Calculated properties

compound & space group & case & theory & remark & result \\
\hline
orthorhombic V$_3$TaCN & No. 44 & lattice parameters set to TaMo$_3$CN values & HSEsol+SOC & - & calculated energy gap 0.00 eV \\
rhombohedral Mg$_4$SSe$_2$Te & No. 160 & - & optB88-vdW & doubtful: it includes the strain energy of another functional's geometry & formation energy -1.30 eV per atom \\